{"compound": "CdZnBr4", "system": "sheet", "method": "HSE06 hybrid DFT", "calculated Eg^dir [eV]": 4.751}
{"compound": "Al2BaBi2O12Pb3", "space_group": "I4mm", "method": "DFT (PBE)", "V/N [Å^3/atom]": 14.2}
{"compound": "Si12TiV4Zr", "space_group": "P2", "method": "r2SCAN meta-GGA", "a [angstrom]": 4.643, "b lattice parameter [angstrom]": 6.440, "unit-cell parameter c [angstrom]": 8.093, "theoretical density [g/cm^3]": 4.666, "mean distance to the closest neighbouring atom [angstrom]": 2.494, "lattice parameter β (conventional cell) [deg]": 90.45}
{"compound": "RuCoAl2", "space_group": "P4/mmm", "system": "at 3 GPa", "method": "PET-OMat-S (machine-learned potential)", "remark": "without LO-TO splitting", "top zone-centre optical mode [cm⁻¹]": 375}
{"compound": "RuAl", "space_group": "R-3m", "lab value": "RuAl (Pm-3m): formation enthalpy = -0.64 eV/atom", "method": "DFT (PBE)", "remark": "doubtful: it includes the strain energy of another functional's geometry", "E_form [eV atom⁻¹]": -0.32}
{"compound": "defect chalcopyrite cadmium gallium selenide", "system": "(001) in-plane biaxial strain of -1%", "lab value": "unstrained CdGa2Se4 (I-4): smallest direct gap = 2.41 eV (optical absorption)", "method": "DFT (PBEsol)", "calculated Eg^dir [eV]": 1.343}
{"compound": "Ga2InN4Y", "space_group": "Pmmm", "system": "at p = 5 GPa", "method": "DFT (PBEsol)", "V/N [Å^3/atom]": 11.5}
{"compound": "Cl5KSn2", "space_group": "I4/mcm", "system": "at p = 1 GPa", "method": "r2SCAN meta-GGA", "orientationally averaged effective hole mass (harmonic average) [m_e]": 1.248}
{"compound": "LiScS2", "space_group": "R-3m", "system": "-1% biaxial strain in the (0001) plane", "method": "HSE06 hybrid DFT", "calculated band gap [eV]": 2.31}
{"compound": "GeO4Zr", "space_group": "Cmmm", "system": "+2% strain along [010], no Poisson relaxation", "method": "WC", "strain energy per atom [meV atom⁻¹]": 6.251, "longitudinal stress in uniaxial tension (+) or compression (−) [GPa]": 8.724}
{"compound": "ordered Sn0.5Si0.5O2", "space_group": "C2", "system": "-2% uniaxial deformation along [100]", "method": "DFT (PBE)", "V/N [Å^3/atom]": 18.5}
{"compound": "NbO5Ta", "space_group": "P2_1/m", "system": "sheared by +2.25% between the [100] and [010] axes", "method": "PET-OMat-S (machine-learned potential)", "strain energy per atom [meV atom⁻¹]": 1.207, "shear stress σs [GPa]": 1.183}
{"compound": "TlInAsBr", "space_group": "Fmmm", "method": "DFT (PBE)", "V/N [Å^3/atom]": 31.0}
{"compound": "Al5BN5P", "space_group": "P3m1", "system": "+2.4% strain along [0001], no Poisson relaxation", "method": "DFT-LDA", "mean distance to the closest neighbouring atom [angstrom]": 1.851, "minimum first-shell distance around B [angstrom]": 1.594, "first-shell B bond distance (max.) [angstrom]": 1.594}
{"compound": "Al3Rh", "space_group": "Pm-3m", "system": "-2% uniaxial deformation along [111]", "method": "DFT (PBEsol)", "remark": "without LO-TO splitting", "top zone-centre optical mode [cm⁻¹]": 382}
{"compound": "GeS4Sb2", "system": "two-dimensional structure", "method": "revTPSS", "remark": "doubtful", "valence band maximum below the vacuum level [eV]": 5.80}
{"compound": "Cd2Pb2SeTe3", "space_group": "Pmmm", "method": "MACE-MPA-0 (machine-learned potential)", "remark": "without LO-TO splitting", "top zone-centre optical mode [cm⁻¹]": 130}
{"compound": "GeTe4Zr", "space_group": "Cmc2_1", "method": "LAK", "calculated Eg^dir [eV]": 0.617}
{"compound": "CoCu4NiSn2", "space_group": "Amm2", "system": "+1.2% uniaxial deformation along [001]", "method": "DFT (PBE)", "density of electronic states g(E) within roughly 0.2 eV on either side of the Fermi level [states/eV per atom]": 0.575, "strain energy per atom [meV atom⁻¹]": 0.628, "longitudinal stress in uniaxial tension (+) or compression (−) [GPa]": 1.434}
{"compound": "cassiterite (stannic oxide)", "system": "(110) in-plane biaxial strain of -1.2%", "lab value": "unstrained SnO2 (tetragonal, P42/mnm): band gap = 3.6 eV", "method": "GW (G0W0 from PBE)", "calculated band gap [eV]": 2.71}
{"compound": "LaLuMgO4", "space_group": "I4mm", "system": "at p = 6 GPa", "method": "HSE06@PBE", "calculated band gap [eV]": 4.61}
{"compound": "YSc2Al2N5", "space_group": "R3m", "system": "+1.5% biaxial strain in the (10-10) plane", "method": "MACE-MPA-0+D3(BJ) (machine-learned potential)", "strain energy per atom [meV atom⁻¹]": 6.083, "⟨σ∥⟩ (tension positive) [GPa]": 5.942}
{"compound": "In2N4ScY", "space_group": "Cm", "system": "sheared by +4.5% between the [001] and [010] axes", "method": "r2SCAN meta-GGA", "calculated Eg^dir [eV]": 1.624}
{"compound": "wurtzite lithium chloride", "lab value": "LiCl (phase not stated): band gap = 9.4 eV (minimum gap)", "method": "HSE06@PBE", "calculated band gap [eV]": 7.18}
{"compound": "AsHgInS3", "space_group": "Cc", "system": "(001) in-plane biaxial strain of +1.5%", "method": "DFT (PBE)", "remark": "doubtful", "me* [m_e]": 0.48}
{"compound": "1T-hafnium diselenide", "system": "(0001) in-plane biaxial strain of -0.5%", "method": "PBE+D3(BJ)", "perpendicular strain ε⊥ along the (0001) normal [%]": 0.185}
{"compound": "CuBiCl4", "space_group": "R-3m", "method": "MS2", "me* [m_e]": 0.91}
{"compound": "In2B2P3As", "space_group": "Pmm2", "method": "PET-MAD-S 1.6 (machine-learned potential)", "remark": "without LO-TO splitting", "top zone-centre optical mode [cm⁻¹]": 648}
{"compound": "CuAu-ordered Al0.5In0.5As", "space_group": "P-4m2", "system": "+0.8% uniaxial deformation along [110]", "method": "PBEsol+D3", "orientationally averaged effective hole mass (harmonic average) [m_e]": 0.122, "strain energy per atom [meV atom⁻¹]": 0.277, "longitudinal stress in uniaxial tension (+) or compression (−) [GPa]": 0.463}
{"compound": "Rb3NbO8", "space_group": "I-42m", "method": "vdW-DF-cx", "E_form [eV atom⁻¹]": -1.68}
{"compound": "ClCuTe2", "system": "two-dimensional structure", "method": "DFT (PBEsol)", "a [angstrom]": 5.066, "b lattice parameter [angstrom]": 7.960, "mean distance to the closest neighbouring atom [angstrom]": 2.404, "distance between the outermost atomic planes [angstrom]": 2.797}
{"compound": "ClTeTl", "system": "two-dimensional structure", "method": "PBE+D3(BJ)", "valence band maximum below the vacuum level [eV]": 6.57}